{"compound": "Au2O in the cuprite structure", "system": "point defect V_O^0, 24-atom supercell, Au-rich conditions", "method": "optB88-vdW", "formation energy E_f [eV]": 0.33}